First-principles data

Q: What does PBE+D4 give for CuLi2Sb [Fm-3m]?
A: The density of states within about 0.2 eV of the Fermi level is 0.321 states/eV per atom, the mean Fermi velocity is 6.455 10⁵ m/s, the elastic constant C11 is 40.33 GPa, the elastic constant C12 is 57.14 GPa and the elastic constant C44 is 54.73 GPa.

Q: What does PBE+SOC give for the lanthanum ruthenium silicide LaRu3Si2 [P6/mmm] (under biaxial strain of +2% in the (10-10) plane)?
A: The density of states within about 0.2 eV of the Fermi level is 0.988 states/eV per atom.

Task: estimate the PBEsol result for the ytterbium tin tungsten oxide YbSnWO6 [P4mm] (at 6 GPa).
Answer: density of states within about 0.2 eV of the Fermi level 0.694 states/eV per atom

Q: What does PBE give for NiAl4 intermetallic [R-3m]?
A: The density of states within about 0.2 eV of the Fermi level is 0.386 states/eV per atom.